Simulation summary

| formula | system | method | dipole moment [D] |
|---|---|---|---|
| gaseous RuH(GeH3)(CH3)Cp(CO) | - | ωB97X-D3(BJ) | 3.35 |
| gaseous Ti(OH)Cl3 | - | ωB97X-D3(BJ) | 2.68 |
| gaseous Rh(CH3O)2Cl | - | ωB97X-D3(BJ) | 2.85 |
| gaseous MoO2(C2H5)(acac) | acac: acetylacetonate | ωB97X-D3(BJ) | 6.60 |
| gaseous MoCp2F2 | - | ωB97X-D3(BJ) | 5.43 |
| gaseous TiCpCl2F | - | ωB97X-D3(BJ) | 4.62 |